First-principles data

DFT-PBEsol predicts that Hf substituting for Zr in ZrV2 (space group I41/amd) (under -1.2% of biaxial strain in the (001) plane, 25% Hf) has a density of states within about 0.4 eV of the Fermi energy of 1.833 states/eV per atom.
DFT-PBE predicts that a neutral Hf vacancy defect (Vac(Hf)) (next to 6 N) in Hf₄CN₃ (space group Pm3̄m) (32-atom cell) has a density of states within about 0.4 eV of the Fermi energy of 0.222 states/eV per atom.
DFT (LDA) predicts that a Br-on-Se substitution (Br(Se)) (next to 3 Ta) in WTaSe₂Te₂ (space group P3m1) (under +2% of biaxial strain in the (0001) plane, 1 in 8) has a density of states within about 0.4 eV of the Fermi energy of 0.272 states/eV per atom.
DFT-PBE gives a Na-on-Ca substitution (Na(Ca)) in NbCa₃O₄ (space group Pm3̄m) (1 in 12) a density of states within about 0.4 eV of the Fermi energy of 0.382 states/eV per atom.
BLYP gives NiSi2 (space group Fm-3m) (remark: doubtful) a density of states within about 0.4 eV of the Fermi energy of 0.252 states/eV per atom.
DFT-PBE predicts that Bi substituting for Pt in PtSSe (space group P-3m1) (1 in 8) has a density of states within about 0.4 eV of the Fermi energy of 0.258 states/eV per atom.
DFT-PBEsol predicts that NiCoAl₂ (space group P4/mmm) has a density of states within about 0.4 eV of the Fermi energy of 0.551 states/eV per atom.
WC predicts that a W-on-Ta substitution (W(Ta)) (site 3 of 3) in VTa₅C₆ (space group P3̄m1) (20% W) has a density of states within about 0.4 eV of the Fermi energy of 0.402 states/eV per atom.
PBE+D3(BJ) predicts that As substituting for Te (site 2 of 6) in HfZrSeTe3 (space group P3m1) (1 in 18) has a density of states within about 0.4 eV of the Fermi energy of 0.297 states/eV per atom.
optB86b-vdW predicts that a neutral Tl vacancy defect (Vac(Tl)) in TlAlTi₆N₂ (space group Fm3̄m) (40-atom cell) (remark: doubtful: the average over energy may be far from the value at the Fermi level itself, and can even change the other way) has a density of states within about 0.4 eV of the Fermi energy of 0.956 states/eV per atom.
DFT-PBEsol gives a neutral C interstitial (Cᵢ) in barium (space group Im3̄m) (32-atom cell) a density of states within about 0.4 eV of the Fermi energy of 1.452 states/eV per atom.
MS2 predicts that W2C (space group P-31m) has a density of states within about 0.4 eV of the Fermi energy of 0.548 states/eV per atom.
DFT-PBE gives a neutral Ti vacancy defect (Vac(Ti)) in MAX-phase AlTi₂N (32-atom cell) a density of states within about 0.4 eV of the Fermi energy of 0.443 states/eV per atom.
BLYP gives MoCoSi (space group F-43m) (remark: doubtful: the average over energy may be far from the value at the Fermi level itself, and can even change the other way) a density of states within about 0.4 eV of the Fermi energy of 1.045 states/eV per atom and a near-E_F spin polarization of 35.37 %.
AM05 gives orthorhombic dimolybdenum carbide a density of states within about 0.4 eV of the Fermi energy of 0.545 states/eV per atom.
DFT-PBEsol gives Cd on a lattice site (Cd(Ag)) (site 2 of 2) in 4H-silver (space group P6₃/mmc) (1 in 36) a density of states within about 0.4 eV of the Fermi energy of 0.271 states/eV per atom.
DFT-PBE predicts that a Pd-on-Co substitution (Pd(Co)) in CoFe₃ (space group P4/mmm) (12.5% Pd) has a density of states within about 0.4 eV of the Fermi energy of 0.619 states/eV per atom, a near-E_F spin polarization of -24.99 %, a net spin magnetization integrated over the cell of 75.07 μB and a maximum atom-resolved spin moment of 2.723 μB.
DFT-PBEsol predicts that a Si-on-As substitution (Si(As)) in Ga₄N₃As (space group P3m1) (1 in 4) has a density of states within about 0.4 eV of the Fermi energy of 0.096 states/eV per atom.
DFT-PBE predicts that a Cd-on-Ag substitution (Cd(Ag)) in AgAuTa₆ (space group Pm3̄) (1 in 4) (remark: doubtful) has a density of states within about 0.4 eV of the Fermi energy of 1.099 states/eV per atom.
DFT-r2SCAN predicts that Zn substituting for Au in AuInSn2 (space group P-6m2) (25% Zn) (remark: doubtful) has a density of states within about 0.4 eV of the Fermi energy of 0.490 states/eV per atom.
DFT-PBEsol predicts that PbSiGe2 (space group I-42d) has a density of states within about 0.4 eV of the Fermi energy of 0.085 states/eV per atom.
rSCAN gives MoTaS₄ (space group P6̄m2) (under -1% of biaxial strain in the (0001) plane) (remark: doubtful) a density of states within about 0.4 eV of the Fermi energy of 0.319 states/eV per atom.
DFT-PBE predicts that Si₂GeSn (space group P3m1) has a density of states within about 0.4 eV of the Fermi energy of 0.090 states/eV per atom.
rSCAN predicts that cubic double perovskite barium magnesium rhenium oxide (remark: doubtful) has a density of states within about 0.4 eV of the Fermi energy of 0.306 states/eV per atom and a near-E_F spin polarization of 90.84 %.